MoSeTe (R3m, No. 160), sheared by +6.75% between the [1-100] and [11-20] axes by GW (G0W0 from PBE) → calculated smallest direct gap 1.530 eV
ordered Hf0.75Zr0.25O2 (P-4m2, No. 115), +0.8% equibiaxial strain in (110) by LDA → calculated smallest direct gap 4.300 eV
NaAgS (Pnma), at 4 GPa by LDA → calculated smallest direct gap 0.229 eV
Zn3SSe2 (P3m1, No. 156), +1% [1-100] uniaxial strain, lateral dimensions fixed by HSE06@PBE → calculated smallest direct gap 2.424 eV